DFT results

* RhTaZr₂ (space group Cmmm): r2SCAN+D3(BJ) density of states within about 0.4 eV of the Fermi level 0.818 states/eV per atom
* Ir₃Mn (space group P4/mmm), (110) plane strained biaxially by +0.75%: LDA (remark: not the ground state) density of states within about 0.4 eV of the Fermi level 1.059 states/eV per atom, largest spin moment on one atom 1.942 μB
* GaPt₁₀Sn (space group P1̄): r2SCAN+SOC density of states within about 0.4 eV of the Fermi level 0.780 states/eV per atom
* EuZn (space group P4/mmm): LDA+U density of states within about 0.4 eV of the Fermi level 0.610 states/eV per atom, largest spin moment on one atom 6.754 μB
* Hf₂InN₂ (space group P2/m): rVV10 density of states within about 0.4 eV of the Fermi level 0.302 states/eV per atom, shear modulus (Hill average) 52.90 GPa, Young's modulus (Hill average) 128.8 GPa, highest zone-centre vibration of the computed cell 609.9 cm⁻¹, Poisson's ratio (Hill average) 0.217, longitudinal speed of sound in a polycrystal 3.871 km/s
* BaMgCu (space group P4/nmm): rVV10 density of states within about 0.4 eV of the Fermi level 0.742 states/eV per atom
* Si₄VW (space group P4/nmm): r2SCAN+SOC density of states within about 0.4 eV of the Fermi level 0.284 states/eV per atom
* Hf₂Mg₃Pd₃TiZr₃ (space group Cmm2): GGA-PBEsol (remark: doubtful: it relaxed to a cell whose proportions differ from the given one's by over 8%) density of states within about 0.4 eV of the Fermi level 0.624 states/eV per atom, shear modulus (Hill average) 43.35 GPa, Young's modulus (Hill average) 112.8 GPa, highest zone-centre vibration of the computed cell 266.1 cm⁻¹, energy of mixing from MgHfZrPd and MgTiZrPd in the P4mm structure 7.755 meV/atom, Poisson's ratio (Hill average) 0.302
* BaAgO2 (space group Cmmm): AM05 density of states within about 0.4 eV of the Fermi level 0.254 states/eV per atom
* AgBaYZn₃ (space group Cc): GGA-PBEsol density of states within about 0.4 eV of the Fermi level 0.746 states/eV per atom, highest zone-centre vibration of the computed cell 179.6 cm⁻¹, energy of mixing from BaYZn4 and BaYAg4 in the Immm structure -2.487 meV/atom
* C₆MoSi₅ (space group P3m1): HSE06 density of states within about 0.4 eV of the Fermi level 0.110 states/eV per atom
* C₂Pd (space group Pa3̄): SCAN density of states within about 0.4 eV of the Fermi level 0.311 states/eV per atom
* B2 ScAl (space group Pm-3m): r²SCAN density of states within about 0.4 eV of the Fermi level 0.440 states/eV per atom
* NbRuTaV (space group Imma): HSE06 density of states within about 0.4 eV of the Fermi level 0.447 states/eV per atom, highest zone-centre vibration of the computed cell 294.9 cm⁻¹, energy of mixing from Ta2NbRu and V2NbRu in the P4/mmm structure 51.99 meV/atom
* C₃GeMoTi (space group P3m1): LAK density of states within about 0.4 eV of the Fermi level 0.156 states/eV per atom
* WTiMo2Te8 (space group Pmm2), at 0.5 GPa: LAK density of states within about 0.4 eV of the Fermi level 0.421 states/eV per atom
* Se₈Sn₃Ti (space group P2/m), under uniaxial strain of +1.2% in the [100] direction: LDA density of states within about 0.4 eV of the Fermi level 0.312 states/eV per atom
* Zr2CuPdAl2 (space group C2/m): optB88-vdW (remark: doubtful: a missing or small moment may come from starting with too little spin, or none) density of states within about 0.4 eV of the Fermi level 1.000 states/eV per atom, largest spin moment on one atom 0.000 μB
* ZrTi (space group P-6m2), 1 + 1 superlattice: GGA-PBEsol density of states within about 0.4 eV of the Fermi level 1.294 states/eV per atom, Drude plasma energy (mean over directions) 3.696 eV, Drude plasma energy (in the basal plane) 3.835 eV, Drude plasma energy (along c) 3.403 eV, resistivity times mean free path, ρλ (mean over directions) 14.09 10⁻¹⁶ Ω m², resistivity times mean free path, ρλ (in the basal plane) 14.09 10⁻¹⁶ Ω m²
* Ba₂GeSi₃Sr₂Zn₄ (space group I4mm): r²SCAN (remark: doubtful) density of states within about 0.4 eV of the Fermi level 0.171 states/eV per atom
* Al₂Ir₆Zn₃Zr (space group Immm), (100) plane strained biaxially by -1.5%: HISS density of states within about 0.4 eV of the Fermi level 0.158 states/eV per atom, energy relative to the unstrained cell 9.910 meV/atom, mean in-plane stress, positive in tension -7.918 GPa
* Ag₄CoFePd₆ (space group I4/mmm): GAM (remark: not the ground state) density of states within about 0.4 eV of the Fermi level 0.723 states/eV per atom, spin polarisation near the Fermi level -54.46 %, largest spin moment on one atom 3.378 μB
* Ba₃CaFe₂Se₉ (space group P3m1): r²SCAN (remark: not the ground state) density of states within about 0.4 eV of the Fermi level 0.493 states/eV per atom, largest spin moment on one atom 3.472 μB
* Hf3TaSe6Te2 (space group P2/m): mBEEF density of states within about 0.4 eV of the Fermi level 0.288 states/eV per atom
* Hf₂Sc₉Zr (space group Immm), under uniaxial strain of -1.5% in the [010] direction: GGA-PBEsol density of states within about 0.4 eV of the Fermi level 1.468 states/eV per atom, energy relative to the unstrained cell 0.537 meV/atom, uniaxial stress, positive in tension -0.807 GPa
* MoTe₈TiW₂ (space group P6̄m2), under uniaxial strain of +1.5% in the [112̄0] direction: optB88-vdW density of states within about 0.4 eV of the Fermi level 0.259 states/eV per atom
* BaSn₂ (space group P6₃/mmc): r²SCAN density of states within about 0.4 eV of the Fermi level 0.281 states/eV per atom, Drude plasma energy (in the basal plane) 1.845 eV, resistivity times mean free path, ρλ (mean over directions) 81.37 10⁻¹⁶ Ω m², resistivity times mean free path, ρλ (in the basal plane) 72.45 10⁻¹⁶ Ω m², resistivity times mean free path, ρλ (along c) 108.0 10⁻¹⁶ Ω m²
* Ag₃Al₆AuSr₂ (space group P6̄m2): MS-PBEl density of states within about 0.4 eV of the Fermi level 0.296 states/eV per atom, energy of mixing from SrAg2Al3 and SrAu2Al3 in the P6/mmm structure -0.837 meV/atom
* Re₂S₂SeTe (space group Imm2): r²SCAN density of states within about 0.4 eV of the Fermi level 0.147 states/eV per atom, highest zone-centre vibration of the computed cell 462.1 cm⁻¹, energy of mixing from ReSTe and ReSSe in the F-43m structure 12.88 meV/atom
* AgAu₆LiZn₄ (space group I4/mmm): HISS density of states within about 0.4 eV of the Fermi level 0.212 states/eV per atom
* CaFe2SiP (space group I4mm): rev-vdW-DF2 density of states within about 0.4 eV of the Fermi level 0.790 states/eV per atom
* Ni₆Si₄Ta (space group P6̄m2): r²SCAN density of states within about 0.4 eV of the Fermi level 0.446 states/eV per atom